DFT results

Compound & Space group & System & measured & Method & Result \\
\hline
chalcopyrite cadmium tin diphosphide & I$\bar{4}$2d, #122 & - & density 4.85 g/cm³ (chalcopyrite, 298 K, X-ray) & r2SCAN meta-GGA & density 4.77 g/cm³; energy above competing phases -26 meV/atom; cohesive energy 2.95 eV/atom \\
BFeW & Pnma, #62 & no spin & - & r2SCAN meta-GGA & density 13.63 g/cm³; cohesive energy 6.47 eV/atom; states at Fermi level 0.93 per eV per atom \\
Fe2AuF3 & I-4m2 & - & - & r²SCAN+U & density 5.36 g/cm³; energy above competing phases 397 meV/atom \\
IrLu$_{5}$Pb$_{2}$ & I4/mcm, #140 & - & - & r2SCAN meta-GGA & density 11.93 g/cm³; energy above competing phases -13 meV/atom; cohesive energy 5.01 eV/atom; states at Fermi level 0.44 per eV per atom \\
Al$_{3}$Rh$_{2}$Y & P6/mmm, #191 & - & - & r2SCAN meta-GGA & density 6.13 g/cm³; energy above competing phases 54 meV/atom; cohesive energy 5.23 eV/atom; states at Fermi level 0.62 per eV per atom \\
Li$_{2}$MgSe$_{4}$Si & Pmn2$_{1}$, #31 & - & - & r²SCAN+rVV10 & density 3.41 g/cm³; cohesive energy 3.71 eV/atom \\
CaTi2O4-type magnesium chromite & - & - & MgCr2O4 (spinel, Fd-3m): density 4.43 g/cm³ (given as specific gravity) & r²SCAN+U & density 4.87 g/cm³; energy above competing phases 95 meV/atom \\
Ba3Tm4O9 & R3 & - & - & r2SCAN meta-GGA & density 7.85 g/cm³; energy above competing phases -7 meV/atom \\
Mn$_{5}$P$_{2}$Se$_{2}$ & P$\bar{4}$m2, #115 & - & - & r2SCAN meta-GGA & density 4.31 g/cm³; cohesive energy 3.79 eV/atom \\
lithium magnesium orthosilicate & P2/c, #13 & - & - & r2SCAN meta-GGA & density 3.32 g/cm³; energy above competing phases 110 meV/atom; cohesive energy 5.32 eV/atom \\
FRuSbSr & P4/nmm, #129 & - & - & r2SCAN meta-GGA & density 6.68 g/cm³; energy above competing phases 23 meV/atom; cohesive energy 4.79 eV/atom; states at Fermi level 0.25 per eV per atom \\
TlCdVO4 & Cc & - & - & DFT-LDA & density 6.16 g/cm³ \\